Calculated properties

Within DD-PBE0 on HSE06 geometries, a pair made of a Mg substitutional on In and a N substitutional on O (Mg_In–N_O) in cubic In2O3 (charge +1, spin 1/2, on the In site with 6 O at a mean 2.19 Å, about C1 symmetry, nucleus: In with 5 O at 2.12 to 2.24 Å and 1 N at 2.29 Å, 2.29 Å from the atom with the most spin) (remark: the isotropic part lacks core polarization) is found to have a ¹¹⁵In isotropic hyperfine constant of -108 MHz and an anisotropic ¹¹⁵In hyperfine interaction constant b (A∥ = a + 2b) of 2.74 MHz.